DFT results

| Crystal | Symmetry | System | Theory | Remark | Result |
|---|---|---|---|---|---|
| sapphire (Al2O3) | - | lanthanum on the aluminum site neighboring lanthanum on the aluminum site, charge 0, atom: O with 4 Al at 1.89 to 2.12 Å and 1 La at 2.85 Å, 2.8 Å from the defect | r2SCAN meta-GGA | - | Bader charge of O (ground state) -1.67 e; change in the Bader charge of O (from the perfect crystal) 0.00 e |
| adsorbate layer of Al(CH3) on Ni2Al3(10-11) with Al termination | - | A = 1.21 nm² | r2SCAN+rVV10//rev-vdW-DF2 | not checked against measurements | mean formation energy per adsorbate (10.8 per nm², against Al(s), CH4(g) and H2(g)) 0.45 eV |
| ClF3(ads) on Si0.5Ge0.5(100)-(2×1)-Cl, with two Cl per dimer, one on each atom | - | coverage 0.82 per nm², reacted: split into Cl (on Si) and 3 × F (on Si), 3 Cl-F bonds opened | HSE06-D3//r2SCAN+rVV10 | not checked against measurements; one random arrangement of the alloy; other products may be lower | reactive adsorption energy from the gas (negative if exothermic) -10.32 eV |
| α-TeO2 | P41212, no. 92 | argon interstitial | HSE06 hybrid DFT | this charge state isn't settled | distance from the Ar atom to its nearest neighbour, O (charge 0) 2.58 Å |
| a-Ga-Zn-O (cation ratio Ga:Zn = 1:2) | - | O atom (neighbours Zn at 1.93 Å (which has 4 O), Ga at 2.00 Å (5 O), Zn at 2.01 Å (4 O), Zn at 2.04 Å (5 O)), defect-free, melt-quenched sample 5, broadened by 1 eV, energy scale aligned to the experimental peak of ZnO | LAK with a full core hole on r2SCAN geometries | not checked against measurements; a learned potential made the glass | peak cross-section of the O K-edge absorption (1st of 4 peaks) 0.81 Mb; peak cross-section of the O K-edge absorption (2nd of 4 peaks) 0.74 Mb; peak cross-section of the O K-edge absorption (3rd of 4 peaks) 0.70 Mb; peak cross-section of the O K-edge absorption (4th of 4 peaks) 0.36 Mb |
| InGaZnO4 (amorphous, low density, 5.53 g/cm³) | - | O atom (bonded to 1 Ga and 2 Zn; 3.79 Å from the defect) at interstitial H (charge -1; as H on metal; nearest metals Ga at 1.5 Å, Ga at 2.7 Å, Ga at 2.8 Å, Ga at 3.2 Å and Zn at 3.3 Å) | r2SCAN meta-GGA | not checked against measurements; a learned potential made the glass; usually not the lowest form at this charge; includes a lasting rearrangement of the glass; without the cell's charged background, about 0.2 eV higher per unit of positive charge; with the core hole its sign may differ | initial-state O 1s binding-energy shift (relative to its element's mean in the defect-free film) -0.14 eV; initial-state O 1s binding-energy shift (relative to the same atom without the defect) -0.02 eV |
| wurtzite AlN | P63mc, no. 186 | cobalt on the aluminum site, net magnetization 5 μB (q = +1), 4 μB (q = 0) | HSE06 hybrid DFT | - | transition level above valence band (+1/0) 0.56 eV; transition level below conduction band (+1/0) 5.03 eV |
| β-Si3N4(0001) surface terminated with 6.0 NH2 and 6.0 NH per nm² | - | band of the symmetric N-H stretch of hydrogen-bonded NH2 bonded to Si (one mode per cell) at the reacting site after the step N-H* + Si(nPr)(OMe)3 → N-Si(nPr)(OMe)2* + MeOH, simulation cell of 1.5 nm² | DFT (PBEsol) | not checked against measurements; the product may have lower forms | infrared intensity (per cell, field normal to the surface) 15 km/mol |